Calculated properties

[rev-vdW-DF2] α-cristobalite SiO2(101) with 4.9 single silanols per nm², band of the bend of OH bonded to Si (mixed with the Si-O stretch of OH bonded to Si; 2 modes per cell) at the reacting site after the step O-H* + SiH3(NiPr2) → O-SiH3* + HNiPr2, 1.6 nm² cell (remark: such values missed their lab check in r2SCAN+rVV10; another conformer than in r2SCAN+rVV10; the product may have lower forms): intensity-weighted centroid of the harmonic frequencies = 863 cm-1